DFT results

Compound; Case; Method; Electron work function [eV]
Ag₂RhMg₃; (101)-oriented film, about 9 Å thick (on the ordered crystal's own axes); r²SCAN; 3.8